MoSi$_2$ [P6$_2$22, No. 180], C40, [01-10](0001) shear, all other σ$_{ij}$ = 0 by r2SCAN (remark: treated as a metal, though r2SCAN gives it a small gap) -> interatomic distance of the most elongated Mo-Si neighbor pair at 0% applied shear strain 2.567 Å, interatomic distance of the most elongated Mo-Si neighbor pair at 1.4% applied shear strain 2.580 Å, interatomic distance of the most elongated Mo-Si neighbor pair at 3.5% applied shear strain 2.602 Å, interatomic distance of the most elongated Mo-Si neighbor pair at 7% applied shear strain 2.643 Å, interatomic distance of the most elongated Mo-Si neighbor pair at 10.5% applied shear strain 2.688 Å, interatomic distance of the most elongated Mo-Si neighbor pair at 14% applied shear strain 2.740 Å